## tetragonal BaHI(001) with a cubic KBr(100) overlayer
r2SCAN+rVV10 results
work of separation W_sep: 0.255 J/m^2
shortest distance across the interface: 3.36 Å
interface dipole: -1.27 eV

## tetragonal InGaSb2(100) [zincblende (110)] with an orthorhombic Y3Ge4(001) overlayer
r2SCAN+rVV10 results
shortest distance across the interface: 2.46 Å
interface dipole: -0.514 eV

## P63/mmc Mg(0001) on Pm-3m ScF3(100)
r2SCAN+rVV10 results
remark: this method failed a lab check: work of separation
work of separation W_sep: 0.580 J/m^2

## W on a-ZrO2
DFT-r2SCAN results
remark: a learned potential made the glass; this method failed a lab check: effective work function on HfO₂
effective work function: 4.05 eV

## Be2CaN2 (space group I4/mcm, #140)
DFT-PBEsol results
G: 67 GPa
tensile modulus: 168 GPa

## c-BN(100) with a triclinic HfZrO4(001) [baddeleyite (001)] overlayer
r2SCAN+rVV10 results
work of separation W_sep: 4.89 J/m^2
shortest distance across the interface: 1.49 Å
interface dipole: -3.42 eV

## mullite-type Bi2Al4O9(010) covered by cubic SrTiO3(100), lattice match 4
r2SCAN+rVV10 with HSE06 band edges results
valence band offset Ev(SrTiO3) − Ev(Bi2Al4O9): -0.137 eV
conduction band offset Ec(SrTiO3) − Ec(Bi2Al4O9): -0.661 eV

## orthorhombic AlGaN2(100) [wurtzite (11-20)] with a body-centered tetragonal In(001) overlayer, lattice match 2
r2SCAN+rVV10 results
shortest distance across the interface: 2.22 Å
interface dipole: -0.257 eV

## cubic NaCl(110) with a cubic SrHg(110) overlayer, lattice match 3
r2SCAN+rVV10 results
shortest distance across the interface: 3.02 Å
interface dipole: 0.903 eV

## ZrH3 (space group Pm-3n, #223)
DFT-r2SCAN results
heat of formation: -0.40 eV per atom

## cubic BaZrO3(100) with a monoclinic Ni3Sn4(001) overlayer, lattice match 2
r2SCAN+rVV10 results
remark: this method failed a lab check: work of separation
work of separation W_sep: 1.29 J/m^2

## CaSi on Si(001)
DFT-r2SCAN results
energy per unit interface area: 0.583 J/m^2